Computed values

compound	symmetry	system	functional	average electron effective mass [m_0]
P3Cl14Br	No. 87	uniaxial [110] strain of -3%	DFT (r2SCAN)	0.86